Calculated properties

Calculations on magnesium tin oxide (Mg₂Sn₃O₈) (P6₃mc, no. 186) with r2SCAN meta-GGA yield a net spin moment of 0.0 μB/atom.
With rev-vdW-DF2, we obtain for bismuth selenide (Bi₂Se) (P3̄m1, no. 164) a net spin moment of 0.0 μB/atom.